Simulation summary

Compound & Symmetry & System & observed & Theory & Remark & CBM depth below vacuum [eV] \\
\hline
magnesium tin oxide (MgSn₂O₃) & P2₁/m, No. 11 & (010) facet, 6.0 Å thick film & - & PBE & - & 3.1 \\
LiCoO2 & P63mc & (11-20) surface, 5.7 Å film & - & revTPSS & - & 4.5 \\
hafnium tin oxide (HfSnO₄) & Cmmm, No. 65 & (100) facet, 6.7 Å thick film & - & PBE & - & 6.1 \\
Ge₃Si & P3m1, No. 156 & (11-20) facet, 11.8 Å layer with hydrogen surface passivation & - & HSE06 & - & 3.2 \\
osmium selenide (OsSe₂) & - & (001)-oriented film, ≈9 Å thick, Se → Te substitution at the outermost Se sites & - & HSE06 & - & 4.2 \\
aluminum nitride (AlN) & - & (10-10) facet, 10.8 Å thick film & AlN (wurtzite, P63mc): electron affinity = 1.9 eV (298 K) & PBEsol & - & 3.0 \\
zinc selenide (ZnSe) & - & (110)-oriented film, ≈12 Å thick, Se → O substitution at the outermost Se sites & - & HSE06@PBE & - & 4.4 \\
wurtzite AlAs & P63mc & (11-20) surface, 4.0 Å film & AlAs (zincblende, F-43m): electron affinity = 3.5 eV (298 K) & WC & - & 3.6 \\
4H-SnS2 & P63mc & sheet, 3 layers & SnS2 (P-3m1): electron affinity = 4.16 eV (single crystal, 300 K, slight surface contamination, possible band bending, XPS and IPES) & HSE06@PBE & - & 5.1 \\
sodium lithium gallium telluride (NaLiGa₂Te₄) & I-4, No. 82 & (100) facet, 10.1 Å thick film & - & PBEsol & - & 3.7 \\
zirconium titanium oxide (ZrTiO₄) & I-4m2, No. 119 & (100) facet, 7.8 Å thick film & - & PBE & - & 3.9 \\
Sn₂S₃Se & Pmc2₁, No. 26 & freestanding sheet, 2L & - & LDA & doubtful & 5.5 \\